Computed values

Formula, Space group, Case, Method, Remark, Result
YThB5 (yttrium thorium boride), #14, (111) face, r2SCAN, -, γ_surf 1.63 J m⁻²
InS (indium sulfide), #58, -, "derived from AMSET without the carriers' screening of phonons (r2SCAN's bands fitted to HSE06's, with spin-orbit coupling), and from the phonons' Boltzmann equation (r2SCAN)", -, "figure of merit zT at 900 K and optimal hole doping, with κl scaled from its 300 K value 0.26"
SnGe2N4, #166, "wavelength: 355, thickness: 2000, diameter: 50, bias: 3, gap: HSE06, bands: semilocal, electron mobility: 294", "HSE06, with r2SCAN's spin-orbit correction", with an input set by hand, calculated bandgap of the photodiode absorber 3.06 eV
HfZrCu, C2/m, (31-1) surface, r2SCAN, -, workfunction 3.60 eV
Pt2SnO6, Pnnm, -, r2SCAN, -, theoretical density 9.96 g cm⁻³; cohesive energy (E_coh) 4.53 eV/atom
Mo2Tc5Ge2, Cmcm, -, r2SCAN, -, formation enthalpy -0.07 eV/atom
CaMg4PdCd, Cmcm, -, r2SCAN, -, magnetic moment 0.00 μ_B/atom
ZnIn2SiSb4, I-42m, -, HSE06+D3, -, calculated electronic band gap 0.99 eV